| formula | space group | system | functional | remark | result |
|---|---|---|---|---|---|
| wurtzite GaN co-doped with Zn (25% of cation sites) and Hf (25% of cation sites) | - | stress-free, Ga24Zn12Hf12N48 SQS supercell, one configuration | DFT (LDA) | the same calculation in HSE06 missed its lab check | computed electronic band gap (counting any defect levels) 1.46 eV |
| adsorbate-free Au(111) surface | - | ordered monolayer of the carboxylic acid C9H18O2 (R-COOH → RCOO* + ½ H2, R = octyl), 4.58 × 10¹⁴ molecules/cm², 1 per cell | BEEF-vdW on rev-vdW-DF2 geometries | this kind of calculation missed its lab check; such changes were mostly too negative; without the herringbone reconstruction | ΔΦ -0.62 eV |
| the gas-phase dissociative electron attachment e⁻ + CuCp(py) → Cu(py) + Cp⁻ | - | py: pyridine | PBE0-D3(BJ)//ωB97X-D3(BJ) | not checked against measurements | Eth (thermochemical, 0 K) 1.46 eV |
| amorphous InGaZnO4 of low density (5.24 g/cm³) | - | O atom (bonded to 3 In and 1 Zn; 3.86 Å from the defect) at interstitial H (charge -1; as H on metal; nearest metals Zn at 1.6 Å, Zn at 2.6 Å, Ga at 2.7 Å, Zn at 3.1 Å and In at 3.1 Å) | HSE06 on r²SCAN geometries | such values missed their lab check; a learned potential made the glass; usually not the lowest form at this charge; the sign means little, as η is near 1 | NQCC C_Q for ¹⁷O -2.70 MHz |
| monoclinic Hf0.5Zr0.5O2, space group P21/c, doped with magnesium (6.25% of cation sites) and containing 3.12% compensating oxygen vacancies | - | stress-free, Hf15Zr15Mg2O62 SQS supercell, one configuration | DFT (LDA) | not checked against measurements | energy relative to the polar orthorhombic Pca2_1 phase -42.9 meV per formula unit |
| Al(CH3) on Ni(111) | - | surface cell area 0.85 nm² | r²SCAN+rVV10//rev-vdW-DF2 | not checked against measurements; the surface itself rearranges; at best metastable in rev-vdW-DF2 | average formation energy per adsorbate with respect to solid Al, CH4 gas and H2 gas, 13.0 adsorbates/nm² 0.16 eV |
| scandium trialuminide | Pm-3m | substrate-free layer, 0.71 nm thick, parallel to the (111) plane, 3 atomic layers thick, top surface covered by an ordered nitrogen overlayer at 3.5 atoms nm⁻², T = 300 K, current ∥ [1-21] | PBEsol on rescaled r²SCAN geometries | not checked against measurements | ballistic conductance per unit width G/W 4.45 G₀/nm; conductance per unit cross-section in the ballistic limit 0.489 ×10¹⁵ S/m²; conductance per unit cross section relative to bulk in the ballistic limit 0.862; conductivity relative to bulk at the same constant relaxation time 0.349; fraction of the adsorbate-free film's ballistic conductance along the same lattice direction 1.47 |
| N2H4 adsorbed on amorphous HfO2 with 6.7 OH per nm² | - | coverage 0.84 per nm², intact | RPBE-D3//r²SCAN+rVV10 | not checked against measurements; one small patch, and a learned potential made the glass | electronic adsorption energy ΔE_ads, exothermic negative -1.25 eV |
| wurtzite GaN | P63mc | As on Ga's site, charge +1, spin 1/2, about C3v symmetry, nucleus: Ga with 4 N at 1.95 Å, 3.03 Å from the atom with the most spin | DFT-HSE06 | this charge is never the stable one; the isotropic part lacks core polarization | Fermi contact term for ⁶⁹Ga -10.4 MHz; dipolar hyperfine coupling T(⁶⁹Ga) (A∥ = A_iso + 2T) 0.56 MHz |
| Mo | Im-3m | step along [001] on the (110) surface, unreconstructed, one layer high, from the vicinal (210) surface with terraces 6.6 Å wide, for the Mo atom with 13 neighbours within 3.25 Å | DFT-PBEsol | - | outward relaxation perpendicular to the vicinal surface relative to the bulk-terminated position 0.03 Å; mean signed deviation of bond lengths from their bulk values -0.5 %; centre of the occupied d band (εd − EF) -2.85 eV |
| TiCl4 adsorbed on fluorinated monoclinic ZrO2(001), with 7.5 bridging F per nm² | - | coverage 0.93 per nm², intact | RPBE-D3//r²SCAN+rVV10 | not checked against measurements | electronic adsorption energy ΔE_ads, exothermic negative -1.29 eV |
| the gas-phase ion-pair formation e⁻ + BMe2(OiPr) → BMe(OiPr)⁺ + CH3⁻ + e⁻ | - | - | B2GP-PLYP-D3(BJ)//ωB97X-D3(BJ) | not checked against measurements | Eth (thermochemical, 0 K) 9.66 eV |